Computed values

- Mg3Sn3Se2Te4 (C2/m), +2% uniaxial strain along [001]: SOGGA11 strain energy 1.527 meV/atom, uniaxial stress (tension positive) 0.961 GPa
- Zn7Se6Te (R3m): GGA-PBEsol electron effective mass m* 0.08 m₀
- C13H11Br2N2Sb (Cm): r2SCAN+D3(BJ) ε∞ (isotropic average) 3.227, directionally averaged long-wavelength refractive index 1.796
- A15 triniobium aluminide: PBEsol+DMFT maximum long-time d-shell magnetic moment in the paramagnetic phase 0.199 μB, largest instantaneous d-shell magnetic moment 1.744 μB, QP mass enhancement 1.137
- NbCo3 (R-3m): r²SCAN formation energy from the elements -0.02 eV atom⁻¹; vs experiment: NbCo3 (phase not stated): formation enthalpy -14.1 kcal/mol (298 K)
- PtNi2CuCo4 (P4mm): EAM (force field) shear modulus (VRH average) 61.95 GPa, E_VRH 166.0 GPa, elastic stiffness coefficient c11 269.2 GPa, elastic stiffness coefficient c12 97.39 GPa, elastic stiffness coefficient c13 153.5 GPa, elastic stiffness coefficient c33 204.7 GPa
- MnBiO3 (Pm-3m): r2SCAN+rVV10 volume per atom 11.5 Å^3/atom
- GeSiO4 (Fdd2), +3% uniaxial strain along [001], other dimensions held: GLLB-SC hole effective mass (harmonic mean over directions) 2.751 m₀
- nickelphosphide (trinickel phosphide), -1.2% uniaxial strain along [001]: r²SCAN lattice parameter along the a axis 8.911 angstrom, c-axis lattice parameter 4.273 angstrom, ρ_calc 8.107 g/cc, mean distance to the closest neighbouring atom 2.208 angstrom, smallest first-neighbour distance of nickel 2.193 angstrom, longest Ni bond length in the first coordination shell 2.913 angstrom; vs experiment: unstrained Ni3P (I-4): density 7.66 g/cm³ (X-ray); unstrained Ni3P (Ni3P type, I-4): a = 8.955 Å (298 K, powder XRD)
- Cs4Au2PBi (Amm2): HSE volume per atom 40.6 Å^3/atom
- NiPtSi2 (Pmc21): SevenNet-l3i5 (machine-learned potential) shear modulus (VRH average) 50.04 GPa, E_VRH 136.4 GPa, isotropic Poisson ratio (VRH) 0.363, longitudinal wave velocity of the polycrystalline aggregate 4.972 km/s, polycrystalline transverse sound velocity 2.306 km/s, Debye characteristic temperature from elastic data 323.4 K
- Ag13In3 (Amm2), -1% uniaxial strain along [100]: r²SCAN longest In bond length in the first coordination shell 3.119 angstrom, average transverse strain 0.445 %